1. triclinic In4ZrTe4 (space group P-1), +1% uniaxial strain along [001]: N12 energy relative to the unstrained cell 0.301 meV/atom, uniaxial stress, positive in tension 0.394 GPa
2. orthorhombic Sc4TeS2 (space group Cmcm), +0.5% biaxial strain in the (010) plane: SevenNet-0 (machine-learned potential) energy relative to the unstrained cell 0.175 meV/atom, mean in-plane stress, positive in tension 0.272 GPa
3. tetragonal PtNi4Al5 (space group P4/m), -1% biaxial strain in the (001) plane: SevenNet-l3i5 (machine-learned potential) energy relative to the unstrained cell 0.389 meV/atom, mean in-plane stress, positive in tension -0.463 GPa
4. monoclinic Sb2AsS2 (space group C2/m), +2.25% biaxial strain in the (001) plane, other dimensions held: rVV10 energy relative to the unstrained cell 6.520 meV/atom, mean in-plane stress, positive in tension 1.689 GPa
5. orthorhombic BeZnSeTe (space group Pmm2), -3% biaxial strain in the (010) plane: DFT (PBEsol) energy relative to the unstrained cell 16.11 meV/atom, mean in-plane stress, positive in tension -3.953 GPa
6. monoclinic In2ZnSiO4 (space group C2/m), +3% biaxial strain in the (001) plane: PET-MAD-S 1.6 (machine-learned potential) energy relative to the unstrained cell 21.18 meV/atom, mean in-plane stress, positive in tension 8.898 GPa
7. LiCdI3 (space group C2/m), +1.6% uniaxial strain along [100]: rev-vdW-DF2 energy relative to the unstrained cell 0.499 meV/atom, uniaxial stress, positive in tension 0.272 GPa
8. hexagonal Ge2Bi2Te5 (space group P-3m1), -2.4% biaxial strain in the (0001) plane, other dimensions held: rev-vdW-DF2 energy relative to the unstrained cell 11.77 meV/atom, mean in-plane stress, positive in tension -2.589 GPa
9. In2Ga2STe5 (space group Cm), +4.5% biaxial strain in the (100) plane: r2SCAN meta-GGA energy relative to the unstrained cell 22.16 meV/atom, mean in-plane stress, positive in tension 2.234 GPa
10. trigonal Ga2Al4P5As (space group P3m1), -1.5% biaxial strain in the (0001) plane: PET-OMAD-S (machine-learned potential) energy relative to the unstrained cell 5.076 meV/atom, mean in-plane stress, positive in tension -2.678 GPa
11. Ba3Mg2Cu2As4 (space group P-3m1), +2% uniaxial strain along [11-20], other dimensions held: PET-OMAD-S (machine-learned potential) energy relative to the unstrained cell 2.962 meV/atom, uniaxial stress, positive in tension 1.846 GPa
12. Zn7S5SeTe (space group R3m), +1% uniaxial strain along [0001]: r2SCAN meta-GGA energy relative to the unstrained cell 0.694 meV/atom, uniaxial stress, positive in tension 1.099 GPa
13. orthorhombic TiRuSi (space group Pnma), -4.5% biaxial strain in the (001) plane, other dimensions held: HSE06 hybrid DFT energy relative to the unstrained cell 85.41 meV/atom, mean in-plane stress, positive in tension -23.74 GPa
14. Rb2K2AuBr2Cl (space group P2/m), +2.4% biaxial strain in the (001) plane: BEEF-vdW energy relative to the unstrained cell 2.387 meV/atom, mean in-plane stress, positive in tension 0.411 GPa
15. cubic K3NaNb4O12 (space group Im-3m), -3.6% biaxial strain in the (111) plane, other dimensions held: PET-OMat-S (machine-learned potential) energy relative to the unstrained cell 46.09 meV/atom, mean in-plane stress, positive in tension -16.81 GPa
16. rhombohedral TeO3 (space group R-3c), +6.75% shear strain between [1-100] and [11-20]: r2SCAN meta-GGA energy relative to the unstrained cell 20.57 meV/atom, shear stress 8.446 GPa